Simulation summary

tetragonal Na₂ZnSiTe₄ (space group I4̄2m, no. 121)
functional: r2SCAN+rVV10
LTC in the direction of easiest heat flow at room temperature from the phonon Boltzmann equation at the r2SCAN level: 1.22 W/m-K